DFT results

When TiNb2C3 [C2/m, monoclinic] is calculated with r²SCAN, the density is 6.85 g/cm³, the energy above competing phases is -2 meV/atom, the cohesive energy is 7.51 eV/atom and the states at Fermi level is 0.31 per eV per atom.